When the SiH3N(CH3)2* → N(CH3)2* + SiH3* reaction on nickel-terminated δ-Ni2Si(100) (axes b < a < c) is calculated with rev-vdW-DF2 (remark: it probably has a faster way to split), the N-Si distance in the transition state (breaking bond) is 2.17 Å, the magnitude of the transition state's imaginary frequency (rigid slab) is 208 cm-1, the net Bader charge on the adsorbate in the transition state is -0.16 e and the zero-point correction to the forward barrier is 0.00 eV.